{"formula": "NiPd2Co", "sg": "Pmmm, orthorhombic", "case": "(110)-oriented surface, slab thickness = 6.4 Å", "xc": "GGA-PBEsol", "N(E) within ~0.2 eV of EF [states/eV per atom]": 1.417, "DOS spin polarization near EF [%]": -75.81}
{"formula": "Ru2LaSi2", "sg": "I4/mmm, tetragonal", "xc": "GGA-PBE", "N(E) within ~0.2 eV of EF [states/eV per atom]": 0.435}
{"formula": "Ag", "sg": "Fm-3m", "case": "(111) surface, 4.8 Å film", "xc": "LDA", "N(E) within ~0.2 eV of EF [states/eV per atom]": 0.286}
{"formula": "LiPd2Sn", "case": "(110) film, about 9 Å thick", "xc": "AM05", "remark": "doubtful", "N(E) within ~0.2 eV of EF [states/eV per atom]": 0.337}
{"formula": "In2Pd", "case": "slab cut parallel to the (010) plane, film thickness ca. 7 Å, Miller indices {100} in the underlying tetragonal lattice, Au substitution at the outermost In positions", "xc": "GGA-PBEsol", "remark": "doubtful", "N(E) within ~0.2 eV of EF [states/eV per atom]": 0.450}
{"formula": "PdNiSi2", "sg": "P21/m", "xc": "r²SCAN", "N(E) within ~0.2 eV of EF [states/eV per atom]": 0.281}
{"formula": "B2 AlCo", "sg": "Pm-3m, cubic", "case": "(110)-oriented surface, slab thickness = 7.9 Å", "xc": "LDA", "N(E) within ~0.2 eV of EF [states/eV per atom]": 0.652}
{"formula": "SnAuNi2", "sg": "Fm-3m, cubic", "xc": "GGA-PBEsol", "N(E) within ~0.2 eV of EF [states/eV per atom]": 0.522, "⟨vF⟩ [10⁵ m/s]": 6.751}
{"formula": "CuAl2", "sg": "P2/m, monoclinic", "xc": "LDA", "N(E) within ~0.2 eV of EF [states/eV per atom]": 0.288}
{"formula": "PdPtSi2", "sg": "P21/m, monoclinic", "case": "(010)-oriented surface, slab thickness = 3.6 Å", "xc": "GGA-PBEsol", "N(E) within ~0.2 eV of EF [states/eV per atom]": 0.628}
{"formula": "Ni3Pd", "sg": "Pmmm, orthorhombic", "case": "(110)-oriented surface, slab thickness = 8.3 Å", "xc": "LDA", "N(E) within ~0.2 eV of EF [states/eV per atom]": 1.824, "DOS spin polarization near EF [%]": -78.69, "largest on-site spin moment [μ_B]": 0.713}
{"formula": "CuAgO2", "sg": "C2/m, monoclinic", "case": "(010)-oriented surface, slab thickness = 8.5 Å", "xc": "LDA", "N(E) within ~0.2 eV of EF [states/eV per atom]": 0.656}
{"formula": "NbVO4", "sg": "I-4m2, tetragonal", "case": "(100)-oriented surface, slab thickness = 5.8 Å", "xc": "RPBE", "N(E) within ~0.2 eV of EF [states/eV per atom]": 0.268, "DOS spin polarization near EF [%]": 34.24, "largest on-site spin moment [μ_B]": 1.420}
{"formula": "fluorite-type In2Pt", "case": "(110)-oriented surface, slab thickness = 11.3 Å", "xc": "GGA-PBEsol", "N(E) within ~0.2 eV of EF [states/eV per atom]": 0.461}
{"formula": "AgCuSn", "sg": "I4/mmm", "case": "(001) surface, 13.3 Å film", "xc": "GGA-PBEsol", "N(E) within ~0.2 eV of EF [states/eV per atom]": 0.454}
{"formula": "SiGe", "sg": "Iba2, orthorhombic", "xc": "rSCAN", "remark": "doubtful", "N(E) within ~0.2 eV of EF [states/eV per atom]": 0.090}
{"formula": "SnSb", "sg": "P4/mmm, tetragonal", "case": "(110)-oriented surface, slab thickness = 8.7 Å", "xc": "PW91", "remark": "doubtful", "N(E) within ~0.2 eV of EF [states/eV per atom]": 0.604}
{"formula": "PtPdTe2", "sg": "R3m, rhombohedral", "case": "(11-20)-oriented surface, slab thickness = 6.0 Å", "xc": "LDA", "N(E) within ~0.2 eV of EF [states/eV per atom]": 0.549}
{"formula": "Cu4Co", "sg": "C2/m, monoclinic", "case": "(100)-oriented surface, slab thickness = 11.0 Å", "xc": "GGA-PBEsol", "N(E) within ~0.2 eV of EF [states/eV per atom]": 0.820, "DOS spin polarization near EF [%]": -56.38, "largest on-site spin moment [μ_B]": 1.532}
{"formula": "YP", "sg": "Fm-3m, cubic", "case": "(001)-oriented surface, slab thickness = 11.2 Å", "xc": "PBE+SOC", "N(E) within ~0.2 eV of EF [states/eV per atom]": 0.083}
{"formula": "SnVS4", "sg": "P2/m, monoclinic", "xc": "PBE+D3(BJ)", "N(E) within ~0.2 eV of EF [states/eV per atom]": 0.446, "DOS spin polarization near EF [%]": 58.80, "largest on-site spin moment [μ_B]": 0.798}
{"formula": "Ta3S5Te", "sg": "Cm, monoclinic", "case": "free-standing 2D crystal, 1-layer", "xc": "optB88-vdW", "remark": "doubtful", "N(E) within ~0.2 eV of EF [states/eV per atom]": 0.327}
{"formula": "ReVSi4", "sg": "C2/m, monoclinic", "case": "(100)-oriented surface, slab thickness = 11.5 Å", "xc": "GGA-PBEsol", "N(E) within ~0.2 eV of EF [states/eV per atom]": 0.537}
{"formula": "Heusler SnCo2Zr", "sg": "Fm-3m, cubic", "case": "(110)-oriented surface, slab thickness = 4.4 Å", "xc": "r2SCAN+rVV10", "N(E) within ~0.2 eV of EF [states/eV per atom]": 0.780, "DOS spin polarization near EF [%]": -14.76, "largest on-site spin moment [μ_B]": 0.947}
{"formula": "WGeSi", "sg": "C2/m, monoclinic", "xc": "GGA-PBE", "N(E) within ~0.2 eV of EF [states/eV per atom]": 0.192}
{"formula": "NiSi", "case": "(001) film, about 9 Å thick, with Ir for the outermost Ni", "xc": "LDA", "N(E) within ~0.2 eV of EF [states/eV per atom]": 0.428}
{"formula": "RuIr", "sg": "P4/mmm", "xc": "LDA", "N(E) within ~0.2 eV of EF [states/eV per atom]": 0.931, "⟨vF⟩ [10⁵ m/s]": 6.701}
{"formula": "NiCoB", "sg": "Fmmm, orthorhombic", "case": "(110)-oriented surface, slab thickness = 3.6 Å", "xc": "GGA-PBEsol", "N(E) within ~0.2 eV of EF [states/eV per atom]": 1.091, "DOS spin polarization near EF [%]": -56.39, "largest on-site spin moment [μ_B]": 1.180}
{"formula": "Hf3Co2Ge3", "sg": "Cmcm", "case": "(001) surface, 6.6 Å film", "xc": "GGA-PBE", "N(E) within ~0.2 eV of EF [states/eV per atom]": 0.975}
{"formula": "TaTiCN", "sg": "R3m, rhombohedral", "case": "(11-20)-oriented surface, slab thickness = 6.1 Å", "xc": "GGA-PBE", "remark": "doubtful", "N(E) within ~0.2 eV of EF [states/eV per atom]": 0.423}
{"formula": "Al2CoRu", "sg": "P4/mmm, tetragonal", "xc": "GGA-PBEsol", "N(E) within ~0.2 eV of EF [states/eV per atom]": 0.597, "⟨vF⟩ [10⁵ m/s]": 3.790}
{"formula": "L10 MnGa", "sg": "P4/mmm", "case": "(110) surface, 13.4 Å film", "xc": "GGA-PBE", "N(E) within ~0.2 eV of EF [states/eV per atom]": 0.621, "DOS spin polarization near EF [%]": -14.17, "largest on-site spin moment [μ_B]": 3.168}